AsNb<sub>3</sub>S<sub>6</sub> in P2<sub>1</sub>/m, monoclinic
functional: r²SCAN+D3(BJ)
density of states within about 0.4 eV of the Fermi energy: 0.448 states/eV per atom